DFT-r2SCAN gives CN (Pnnm, orthorhombic) a maximum distance from N to its first-shell neighbors of 1.482 Å.

DFT-HSE06 gives Si2CN4 (Aea2, orthorhombic) (uniaxial strain ε = +1.2% along [100]) a maximum distance from N to its first-shell neighbors of 1.733 Å and an avg. transverse strain ε_T of -0.220 %.

r²SCAN+rVV10 predicts that MoN2F4 (P-1, triclinic) (at p = 2 GPa) has a maximum distance from N to its first-shell neighbors of 1.093 Å and a volumetric strain of -10.50 %.

r²SCAN+D3(BJ) predicts that NSe (C2/c) (at 1 GPa) has a maximum distance from N to its first-shell neighbors of 1.792 Å and a volumetric strain of -5.727 %.

DFT-r2SCAN predicts that Al2B3N5 (Imm2, orthorhombic) (at p = 6 GPa) has a maximum distance from N to its first-shell neighbors of 1.652 Å and a volumetric strain of -1.954 %.

DFT-r2SCAN predicts that Sc2ZrN3 (Immm, orthorhombic) (uniaxial strain ε = -1% along [010]) has a maximum distance from N to its first-shell neighbors of 2.278 Å and an avg. transverse strain ε_T of 0.197 %.

DFT-r2SCAN predicts that In3GaN2As2 (Cm, monoclinic) (-1% (010) biaxial strain) has a maximum distance from N to its first-shell neighbors of 2.260 Å and a strain along the (010) plane normal of 0.701 %.

DFT-PBEsol predicts that ScGaAlN3 (Imm2) has a maximum distance from N to its first-shell neighbors of 2.185 Å.

DFT-r2SCAN predicts that Sc2InAlN4 (Pm, monoclinic) (uniaxial strain ε = -1% along [010]) has a maximum distance from N to its first-shell neighbors of 2.207 Å and an avg. transverse strain ε_T of 0.387 %.

DFT-r2SCAN predicts that Sc2InAl2N5 (C2/m, monoclinic) (+2% (001) biaxial strain) has a maximum distance from N to its first-shell neighbors of 2.354 Å and a strain along the (001) plane normal of -1.228 %.

DFT-r2SCAN predicts that YScIn2N4 (P2/m, monoclinic) (+2.4% (001) biaxial strain) has a maximum distance from N to its first-shell neighbors of 2.427 Å and a strain along the (001) plane normal of -1.193 %.

DFT-r2SCAN gives B2NP (Pmn21) (at 9 GPa) a maximum distance from N to its first-shell neighbors of 1.697 Å and a volumetric strain of -3.630 %.

DFT-r2SCAN predicts that Mo3WN2 (Pmm2) (+1% uniaxial strain along [001]) has a maximum distance from N to its first-shell neighbors of 2.251 Å and an avg. transverse strain ε_T of -0.270 %.

DFT-r2SCAN predicts that Al3NPAs (Imm2) (-1% biaxial strain in the (001) plane) has a maximum distance from N to its first-shell neighbors of 2.022 Å and a strain along the (001) plane normal of 1.185 %.

DFT-r2SCAN gives InAlN2 (Pmn2_1, orthorhombic) (uniaxial strain ε = -1.6% along [010]) a maximum distance from N to its first-shell neighbors of 2.166 Å and an avg. transverse strain ε_T of 0.513 %.

DFT-r2SCAN predicts that InAl3N4 (Pm) (-2% biaxial strain in the (010) plane) has a maximum distance from N to its first-shell neighbors of 2.138 Å and a strain along the (010) plane normal of 1.466 %.

DFT-r2SCAN gives In2Al2N3As (Cmm2, orthorhombic) (at p = 3 GPa) a maximum distance from N to its first-shell neighbors of 2.199 Å and a volumetric strain of -2.200 %.

DFT-r2SCAN gives GaAlN2 (Pmc2_1, orthorhombic) a maximum distance from N to its first-shell neighbors of 1.965 Å.

r²SCAN+rVV10 gives HgCN2 (P2_1/c, monoclinic) (uniaxial strain ε = +2.4% along [001]) a maximum distance from N to its first-shell neighbors of 1.280 Å and an avg. transverse strain ε_T of -0.539 %.

HSE06+D3 predicts that CaN2Cl2 (C2/m, monoclinic) (+0.8% (001) biaxial strain) has a maximum distance from N to its first-shell neighbors of 1.102 Å and a strain along the (001) plane normal of -0.430 %.

DFT-r2SCAN predicts that GaAl2N3 (Imm2, orthorhombic) (at p = 5 GPa) has a maximum distance from N to its first-shell neighbors of 1.942 Å and a volumetric strain of -2.293 %.

r²SCAN+D3(BJ) predicts that RuNO2F6 (Cmmm, orthorhombic) (at p = 1.5 GPa) has a maximum distance from N to its first-shell neighbors of 1.114 Å and a volumetric strain of -6.225 %.

DFT-r2SCAN gives ScInAl2N4 (C2/m, monoclinic) (at p = 4 GPa) a maximum distance from N to its first-shell neighbors of 2.258 Å and a volumetric strain of -1.660 %.

DFT-HSE06 predicts that InGaAl2N4 (C2/m, monoclinic) (at p = 4 GPa) has a maximum distance from N to its first-shell neighbors of 2.221 Å and a volumetric strain of -1.591 %.

DFT-r2SCAN gives FeN4 (P-1) a maximum distance from N to its first-shell neighbors of 1.487 Å.

DFT-HSE06 gives PNO (Cc, monoclinic) (+1% (001) biaxial strain) a maximum distance from N to its first-shell neighbors of 1.551 Å and a strain along the (001) plane normal of -0.550 %.

DFT-r2SCAN predicts that trigonal silver fulminate (AgNCO) (at p = 8 GPa) (remark: doubtful: two programs disagree under PBEsol) has a maximum distance from N to its first-shell neighbors of 1.232 Å.

DFT-r2SCAN predicts that Sc3InN4 (Cmmm, orthorhombic) (+4.5% (001) biaxial strain) has a maximum distance from N to its first-shell neighbors of 2.451 Å and a strain along the (001) plane normal of -1.825 %.

DFT-r2SCAN predicts that beta-NaFeO2-type MgSiN2 (uniaxial strain ε = +2.4% along [100]) has a maximum distance from N to its first-shell neighbors of 1.774 Å and an avg. transverse strain ε_T of -0.603 %.

DFT-r2SCAN predicts that Be2Al2Si2P5N (P1, triclinic) (uniaxial strain ε = -3.6% along [100]) has a maximum distance from N to its first-shell neighbors of 2.008 Å and an avg. transverse strain ε_T of 0.742 %.

DFT-HSE06 gives Sc6AlN7 (Immm) (+0.8% biaxial strain in the (001) plane) a maximum distance from N to its first-shell neighbors of 2.264 Å and a strain along the (001) plane normal of -0.329 %.

DFT-r2SCAN predicts that wurtzite-derived Zn2PN3 (+2% (010) biaxial strain) has a maximum distance from N to its first-shell neighbors of 1.747 Å and a strain along the (010) plane normal of -1.409 %.